First-principles data

Within transition-state theory with Eckart tunneling on ωB97M-V//ωB97X-D3(BJ), the gas-phase ligand exchange Cu(dmap)2 + Al(CH3)2Cl → Cu(dmap)Cl + Al(dmap)(CH3)2 (dmap: 1-dimethylamino-2-propoxide) (remark: not checked against measurements; in ωB97M-V at 300 °C it's limited by collisions, so only an upper bound; overstated, as the saddle lies below the reactants; the pair may be trapped as a complex) is found to have a log10 of the reaction probability per collision (100 °C, high-pressure limit) of 0.0, a log10 of the reaction probability per collision (200 °C, high-pressure limit) of 0.0, a log10 of the reaction probability per collision (300 °C, high-pressure limit) of 0.0 and a log10 of the reaction probability per collision (400 °C, high-pressure limit) of -0.2. Within transition-state theory with Eckart tunneling on ωB97M-V//ωB97X-D3(BJ), the gas-phase abstraction Ru(C6H6)(chd) + Br → Ru(cyclo[CH2CHCHCHCHCH])(C6H6) + HBr (chd: 1,3-cyclohexadiene) (remark: not checked against measurements; overstated, as the saddle lies below the reactants; the pair may be trapped as a complex) is found to have a log10 of the reaction probability per collision (100 °C, high-pressure limit) of -1.0, a log10 of the reaction probability per collision (200 °C, high-pressure limit) of -1.5, a log10 of the reaction probability per collision (300 °C, high-pressure limit) of -1.8 and a log10 of the reaction probability per collision (400 °C, high-pressure limit) of -2.0. the gas-phase ligand-exchange reaction RhF6 + SiCl4 → RhClF5 + SiCl3F was studied in transition-state theory with Eckart tunneling on ωB97M-V//ωB97X-D3(BJ) (remark: not checked against measurements; in ωB97M-V at 300 °C it's limited by collisions, so only an upper bound; overstated, as the saddle lies below the reactants; a second search found a slower path, over a saddle), where its log10 of the reaction probability per collision (100 °C, high-pressure limit) equals 0.0, its log10 of the reaction probability per collision (200 °C, high-pressure limit) equals 0.0, its log10 of the reaction probability per collision (300 °C, high-pressure limit) equals 0.0 and its log10 of the reaction probability per collision (400 °C, high-pressure limit) equals -0.1. Within transition-state theory with Eckart tunneling on ωB97M-V//ωB97X-D3(BJ), the gas-phase protolysis MgCp2 + HCl → MgCpCl + CpH (remark: this method missed its lab check on rates; a lower saddle may exist) is found to have a log10 of the reaction probability per collision (100 °C, high-pressure limit) of -6.3, a log10 of the reaction probability per collision (200 °C, high-pressure limit) of -5.6, a log10 of the reaction probability per collision (300 °C, high-pressure limit) of -5.1 and a log10 of the reaction probability per collision (400 °C, high-pressure limit) of -4.8. the gas-phase protolysis Rh(cod)Cp + HBr → Rh(cod)Br + CpH (cod: 1,5-cyclooctadiene) was studied in transition-state theory with Eckart tunneling on ωB97M-V//ωB97X-D3(BJ) (remark: this method missed its lab check on rates), where its log10 of the reaction probability per collision (100 °C, high-pressure limit) equals -13.3, its log10 of the reaction probability per collision (200 °C, high-pressure limit) equals -11.5, its log10 of the reaction probability per collision (300 °C, high-pressure limit) equals -10.3 and its log10 of the reaction probability per collision (400 °C, high-pressure limit) equals -9.4. Within transition-state theory with Eckart tunneling on ωB97M-V//ωB97X-D3(BJ), the protonolysis reaction Ga(C2H5)(NH2)2(g) + NH3(g) → Ga(NH2)3(g) + C2H6(g) (remark: this method missed its lab check on rates) is found to have a log10 of the reaction probability per collision (100 °C, high-pressure limit) of -19.2, a log10 of the reaction probability per collision (200 °C, high-pressure limit) of -16.4, a log10 of the reaction probability per collision (300 °C, high-pressure limit) of -14.3 and a log10 of the reaction probability per collision (400 °C, high-pressure limit) of -12.9. the gas-phase protolysis GeH4 + (CH3)3CNH2 → GeH3NHC(CH3)3 + H2 was studied in transition-state theory with Eckart tunneling on ωB97M-V//ωB97X-D3(BJ) (remark: this method missed its lab check on rates), where its log10 of the reaction probability per collision (100 °C, high-pressure limit) equals -31.1, its log10 of the reaction probability per collision (200 °C, high-pressure limit) equals -25.5, its log10 of the reaction probability per collision (300 °C, high-pressure limit) equals -21.8 and its log10 of the reaction probability per collision (400 °C, high-pressure limit) equals -19.2. the gas-phase ligand exchange Ni(CH2CHCH2)Cp + SiF4 → NiCpF + SiF3CH2CHCH2 was studied in transition-state theory with Eckart tunneling on ωB97M-V//ωB97X-D3(BJ) (remark: not checked against measurements; needs a change of spin, so may be far slower; another path, which needs no crossing of spins, may set the rate), where its log10 of the reaction probability per collision (100 °C, triplet path, high-pressure limit) equals -17.5, its log10 of the reaction probability per collision (200 °C, triplet path, high-pressure limit) equals -14.7, its log10 of the reaction probability per collision (300 °C, triplet path, high-pressure limit) equals -12.9 and its log10 of the reaction probability per collision (400 °C, triplet path, high-pressure limit) equals -11.6. Within transition-state theory with Eckart tunneling on ωB97M-V//ωB97X-D3(BJ), the protonolysis reaction Ga(C2H5)2F(g) + HF(g) → Ga(C2H5)F2(g) + C2H6(g) (remark: this method missed its lab check on rates) is found to have a log10 of the reaction probability per collision (100 °C, high-pressure limit) of -7.6, a log10 of the reaction probability per collision (200 °C, high-pressure limit) of -6.8, a log10 of the reaction probability per collision (300 °C, high-pressure limit) of -6.3 and a log10 of the reaction probability per collision (400 °C, high-pressure limit) of -5.9. the gas-phase reaction Si(CH3)2(N(CH3)2)2 + Si(NH2)(OSiH3)3 → Si(CH3)2(NH2)(N(CH3)2) + Si(OSiH3)3(N(CH3)2) (second reactant: a molecular model of an amino group on oxide; surface modeled: silicon oxynitride) was studied in transition-state theory with Eckart tunneling on ωB97M-V//ωB97X-D3(BJ) (remark: not checked against measurements; part of the path wasn't followed, so the barrier may be higher), where its log10 of the reaction probability per collision (100 °C, high-pressure limit) equals -24.1, its log10 of the reaction probability per collision (200 °C, high-pressure limit) equals -21.2, its log10 of the reaction probability per collision (300 °C, high-pressure limit) equals -19.3 and its log10 of the reaction probability per collision (400 °C, high-pressure limit) equals -17.9. Within transition-state theory with Eckart tunneling on ωB97M-V//ωB97X-D3(BJ), the gas-phase ligand-exchange reaction SiF4 + GeH4 → SiHF3 + GeH3F (remark: not checked against measurements) is found to have a log10 of the reaction probability per collision (100 °C, high-pressure limit) of -29.7, a log10 of the reaction probability per collision (200 °C, high-pressure limit) of -24.1, a log10 of the reaction probability per collision (300 °C, high-pressure limit) of -20.3 and a log10 of the reaction probability per collision (400 °C, high-pressure limit) of -17.7. Within transition-state theory with Eckart tunneling on ωB97M-V//ωB97X-D3(BJ), ligand exchange between Si(OCH3)4 and SiH3N(CH3)2 to give Si(N(CH3)2)(OCH3)3 and SiH3OCH3 in the gas phase (remark: not checked against measurements) is found to have a log10 of the reaction probability per collision (100 °C, high-pressure limit) of -13.9, a log10 of the reaction probability per collision (200 °C, high-pressure limit) of -12.6, a log10 of the reaction probability per collision (300 °C, high-pressure limit) of -11.8 and a log10 of the reaction probability per collision (400 °C, high-pressure limit) of -11.1. the gas-phase ligand exchange TaH3F2 + SiH4 → TaH4F + SiH3F was studied in transition-state theory with Eckart tunneling on ωB97M-V//ωB97X-D3(BJ) (remark: not checked against measurements), where its log10 of the reaction probability per collision (100 °C, high-pressure limit) equals -18.2, its log10 of the reaction probability per collision (200 °C, high-pressure limit) equals -15.3, its log10 of the reaction probability per collision (300 °C, high-pressure limit) equals -13.4 and its log10 of the reaction probability per collision (400 °C, high-pressure limit) equals -12.0. Within transition-state theory with Eckart tunneling on ωB97M-V//ωB97X-D3(BJ), the gas-phase ligand-exchange reaction Ti(CH3)Cl3 + SiH2Cl2 → TiH(CH3)Cl2 + SiHCl3 (remark: not checked against measurements) is found to have a log10 of the reaction probability per collision (100 °C, high-pressure limit) of -21.0, a log10 of the reaction probability per collision (200 °C, high-pressure limit) of -17.7, a log10 of the reaction probability per collision (300 °C, high-pressure limit) of -15.6 and a log10 of the reaction probability per collision (400 °C, high-pressure limit) of -14.1. the gas-phase ligand exchange SiH3N(CH3)2 + TiCl4 → SiH2ClN(CH3)2 + TiHCl3 was studied in transition-state theory with Eckart tunneling on ωB97M-V//ωB97X-D3(BJ) (remark: not checked against measurements), where its log10 of the reaction probability per collision (100 °C, high-pressure limit) equals -13.7, its log10 of the reaction probability per collision (200 °C, high-pressure limit) equals -12.2, its log10 of the reaction probability per collision (300 °C, high-pressure limit) equals -11.3 and its log10 of the reaction probability per collision (400 °C, high-pressure limit) equals -10.6. the gas-phase protolysis BCl3 + CH3C(O)OH → BCl2OC(CH3)(O) + HCl was studied in transition-state theory with Eckart tunneling on ωB97M-V//ωB97X-D3(BJ) (remark: this method missed its lab check on rates; overstated, as the saddle lies below the reactants), where its log10 of the reaction probability per collision (100 °C, high-pressure limit) equals -3.0, its log10 of the reaction probability per collision (200 °C, high-pressure limit) equals -3.5, its log10 of the reaction probability per collision (300 °C, high-pressure limit) equals -3.8 and its log10 of the reaction probability per collision (400 °C, high-pressure limit) equals -4.0.